Simulation summary

We ran GGA-PBE on Nb5 Zr1 (P2/m, #10) and found that its atomic volume is 18.8 Å3/atom.
We ran PET-OMat-S (machine-learned potential) on Ag1 Pd1 Pt4 Sn2 (R3m, #160) and found that its atomic volume is 17.2 Å3/atom.